the reaction MoH2Cp2* → MoH2(Cp)* + (Cp)* on Mo(110) precovered with 11.4 NH per nm² (periodic surface cell of 1.75 square nanometres) was studied in optB88-vdW//rev-vdW-DF2 (remark: the same calculation in rev-vdW-DF2 missed its lab check on clean surfaces' barriers), where its apparent activation barrier, referenced to the gas-phase reactant equals 0.96 eV. the reaction CH3CH2I* → CH2CH2I* + H* on Ru(0001) precovered with 5.9 Cl per nm² (1.02 nm² cell) was studied in RPBE//rev-vdW-DF2 (remark: the barrier may be too high, as the path starts above the reactants' lowest state; any barrier to entering the layer is left out), where its apparent activation barrier, referenced to the gas-phase reactant equals 1.53 eV. Within rev-vdW-DF2, the elementary step HCOOH* → HCO* + OH* over Rh(111) at a (Cp) precoverage of 1.3 per nm² (periodic surface cell of 1.57 square nanometres) (remark: this method missed its lab check on clean surfaces' barriers; any barrier to entering the layer is left out) is found to have an apparent activation barrier, referenced to the gas-phase reactant of -0.40 eV. the decomposition of HCOOH* into HCOO* and H* over Ir(111) with MeCp preadsorbed at 1.9 × 10¹⁴ cm⁻² (periodic surface cell of 1.61 square nanometres) was studied in RPBE//rev-vdW-DF2 (remark: any barrier to entering the layer is left out), where its apparent activation barrier, referenced to the gas-phase reactant equals 0.41 eV.